1. LaRu<sub>2</sub>Cu<sub>2</sub>C [P4/mmm, No. 123]: PET-OMAD-S (machine-learned potential) shear modulus (Hill average) 57.62 GPa, Young's modulus (Hill average) 154.8 GPa, elastic constant C11 343.4 GPa, elastic constant C12 99.70 GPa, elastic constant C13 97.07 GPa, elastic constant C33 233.1 GPa
2. Ga2AlSbTe3 [Cm]: PET-OMAD-S (machine-learned potential) shear modulus (Hill average) 19.13 GPa, Young's modulus (Hill average) 47.19 GPa, Poisson's ratio (Hill average) 0.233, longitudinal speed of sound in a polycrystal 3.235 km/s, transverse speed of sound in a polycrystal 1.909 km/s, elastic Debye temperature 201.9 K
3. VW<sub>2</sub>TiSi<sub>8</sub> [P4/mmm, No. 123]: PET-OMat-S (machine-learned potential) shear modulus (Hill average) 129.2 GPa, Young's modulus (Hill average) 312.0 GPa, elastic constant C11 272.4 GPa, elastic constant C12 161.1 GPa, elastic constant C13 90.81 GPa, elastic constant C33 371.1 GPa
4. Ag<sub>2</sub>SnSeTe<sub>2</sub> [Cmc2<sub>1</sub>, No. 36]: PET-OMat-S (machine-learned potential) shear modulus (Hill average) 11.34 GPa, Young's modulus (Hill average) 30.96 GPa, Poisson's ratio (Hill average) 0.365, longitudinal speed of sound in a polycrystal 3.057 km/s, transverse speed of sound in a polycrystal 1.410 km/s, elastic Debye temperature 148.3 K
5. Ta<sub>2</sub>VC<sub>2</sub>Si [I4mm, No. 107]: MACE-MPA-0 (machine-learned potential) shear modulus (Hill average) 85.97 GPa, Young's modulus (Hill average) 227.6 GPa, elastic constant C11 372.4 GPa, elastic constant C12 180.4 GPa, elastic constant C13 133.2 GPa, elastic constant C33 313.9 GPa
6. Mg4SSe2Te [P-4m2]: PBEsol shear modulus (Hill average) 14.11 GPa, Young's modulus (Hill average) 38.42 GPa, elastic constant C11 71.78 GPa, elastic constant C12 29.39 GPa, elastic constant C13 41.23 GPa
7. In<sub>4</sub>AlAs<sub>5</sub> [R3m, No. 160]: PBEsol shear modulus (Hill average) 28.15 GPa, Young's modulus (Hill average) 72.70 GPa, elastic constant C11 100.9 GPa, elastic constant C12 39.71 GPa, elastic constant C13 33.07 GPa, elastic constant C33 109.2 GPa
8. Cu<sub>3</sub>CdZn<sub>2</sub>S<sub>6</sub> [P3m1, No. 156]: MACE-MPA-0 (machine-learned potential) shear modulus (Hill average) 21.46 GPa, Young's modulus (Hill average) 58.12 GPa, elastic constant C11 99.82 GPa, elastic constant C12 55.01 GPa, elastic constant C13 43.31 GPa, elastic constant C33 114.5 GPa
9. NaInS<sub>2</sub> [R3m, No. 160]: PET-MAD-S 1.6 (machine-learned potential) shear modulus (Hill average) 23.11 GPa, Young's modulus (Hill average) 60.31 GPa, elastic constant C11 103.5 GPa, elastic constant C12 41.35 GPa, elastic constant C13 20.12 GPa, elastic constant C33 96.22 GPa
10. Mg<sub>3</sub>NSb [Pm-3m, No. 221]: PET-OMAD-S (machine-learned potential) shear modulus (Hill average) 57.43 GPa, Young's modulus (Hill average) 140.2 GPa, elastic constant C11 139.8 GPa, elastic constant C12 55.47 GPa, elastic constant C44 70.65 GPa, Poisson's ratio (Hill average) 0.220
11. PbSnSTe [P2<sub>1</sub>/m, No. 11]: PET-MAD-S 1.6 (machine-learned potential) shear modulus (Hill average) 12.49 GPa, Young's modulus (Hill average) 31.64 GPa, Poisson's ratio (Hill average) 0.267, longitudinal speed of sound in a polycrystal 2.443 km/s, transverse speed of sound in a polycrystal 1.378 km/s, elastic Debye temperature 145.8 K
12. MgInAlO<sub>4</sub> [R3m, No. 160]: MACE-MPA-0 (machine-learned potential) shear modulus (Hill average) 66.61 GPa, Young's modulus (Hill average) 174.6 GPa, elastic constant C11 236.2 GPa, elastic constant C12 119.5 GPa, elastic constant C13 104.1 GPa, elastic constant C33 257.4 GPa
13. LaY3Se4 [Pm-3m]: PET-OMAD-S (machine-learned potential) shear modulus (Hill average) 25.18 GPa, Young's modulus (Hill average) 68.55 GPa, highest zone-centre vibration of the computed cell 224.2 cm⁻¹, energy of mixing from LaSe and YSe in the Fm-3m structure 27.69 meV/atom, Poisson's ratio (Hill average) 0.361
14. W<sub>2</sub>RuAg [Cmmm, No. 65]: PET-OMAD-S (machine-learned potential) shear modulus (Hill average) 103.9 GPa, Young's modulus (Hill average) 276.6 GPa, Poisson's ratio (Hill average) 0.331, longitudinal speed of sound in a polycrystal 5.088 km/s, transverse speed of sound in a polycrystal 2.557 km/s, elastic Debye temperature 345.7 K
15. GeHfO4 [Cmmm]: vdW-DF shear modulus (Hill average) 105.4 GPa, Young's modulus (Hill average) 268.1 GPa, Poisson's ratio (Hill average) 0.272, longitudinal speed of sound in a polycrystal 6.715 km/s, transverse speed of sound in a polycrystal 3.758 km/s
16. MgIrZn [I4mm, No. 107]: PET-OMAD-S (machine-learned potential) shear modulus (Hill average) 58.08 GPa, Young's modulus (Hill average) 148.8 GPa, elastic constant C11 174.5 GPa, elastic constant C12 109.2 GPa, elastic constant C13 90.92 GPa, elastic constant C33 121.5 GPa